Compound	Symmetry	System	Functional	Remark	Result
orthorhombic Ti3C(100)	No. 71	9.1 Å film	HISS	-	D(E) averaged from about 0.2 eV below to about 0.2 eV above EF 0.291 states/eV per atom
hexagonal Ni5Al(10-10)	No. 189	3.7 Å film	DFT-HSE06	-	D(E) averaged from about 0.2 eV below to about 0.2 eV above EF 0.215 states/eV per atom; degree of spin polarisation around EF 4.35 %; highest spin moment of any atom 0.901 Bohr magnetons
tetragonal VMo4GeSi2(101)	No. 140	8.6 Å film	DFT-HSE06	-	D(E) averaged from about 0.2 eV below to about 0.2 eV above EF 0.483 states/eV per atom
YScIrZn	-	(110) film, about 10 Å thick, with Lu for the outermost Sc	DFT-HSE06	-	D(E) averaged from about 0.2 eV below to about 0.2 eV above EF 0.600 states/eV per atom
ZrAgAl	-	(100) film, about 11 Å thick, with Pd for the outermost Ag	DFT-PBEsol	-	D(E) averaged from about 0.2 eV below to about 0.2 eV above EF 0.748 states/eV per atom
tetragonal MnAu2Ag(100)	No. 119	8.0 Å film	DFT-r2SCAN	doubtful	D(E) averaged from about 0.2 eV below to about 0.2 eV above EF 0.399 states/eV per atom; degree of spin polarisation around EF -34.88 %
WTaAs3	C2/m	(100) surface, 22.1 Å film	DFT-r2SCAN	-	D(E) averaged from about 0.2 eV below to about 0.2 eV above EF 0.430 states/eV per atom
tetragonal MoIr2Co(100)	No. 139	3.8 Å film	r²SCAN+rVV10	-	D(E) averaged from about 0.2 eV below to about 0.2 eV above EF 1.014 states/eV per atom; highest spin moment of any atom 2.072 Bohr magnetons
monoclinic Ca2GaAl2	No. 12	-	DFT-PBEsol	-	D(E) averaged from about 0.2 eV below to about 0.2 eV above EF 0.476 states/eV per atom; Voigt–Reuss–Hill shear modulus 30.49 GPa; Hill-averaged Young's modulus 75.58 GPa; Poisson's ratio (Voigt–Reuss–Hill average) 0.239; aggregate compressional wave velocity VP 5.559 km/s; transverse sound velocity vt of the polycrystalline aggregate 3.254 km/s
tetragonal Nb2Ir2In(100)	No. 127	11.5 Å film	BEEF-vdW	-	D(E) averaged from about 0.2 eV below to about 0.2 eV above EF 0.852 states/eV per atom
tetragonal Ir3Pt	No. 139	-	DFT-HSE06	-	D(E) averaged from about 0.2 eV below to about 0.2 eV above EF 0.790 states/eV per atom; average vF 5.995 10⁵ m/s
Zr3Ir2RhAl3	P-62m	(10-10) surface, 6.1 Å film	DFT-r2SCAN	-	D(E) averaged from about 0.2 eV below to about 0.2 eV above EF 0.708 states/eV per atom
Ca2RhZn3	-	(10-10) film, about 9 Å thick (on the ordered crystal's own axes)	DFT-r2SCAN	-	D(E) averaged from about 0.2 eV below to about 0.2 eV above EF 0.516 states/eV per atom
cubic RuPdAs(110)	No. 216	8.1 Å film	GAM	-	D(E) averaged from about 0.2 eV below to about 0.2 eV above EF 0.627 states/eV per atom
CaScZnGa	-	(110) film, about 7 Å thick, with La for the outermost Ca	DFT-HSE06	-	D(E) averaged from about 0.2 eV below to about 0.2 eV above EF 0.557 states/eV per atom
orthorhombic TiPt2	No. 71	-	DFT-r2SCAN	-	D(E) averaged from about 0.2 eV below to about 0.2 eV above EF 0.579 states/eV per atom; average vF 4.473 10⁵ m/s